{"compound": "MgZn6Ga6", "space_group": "No. 191", "method": "r2SCAN", "DOS(E_F) [per eV per atom]": 0.30}
{"compound": "Sr5InAl8", "space_group": "No. 166", "method": "r2SCAN", "position of the reflectivity dip [nm]": 630, "reflectance at the local minimum of the reflection spectrum [%]": 53}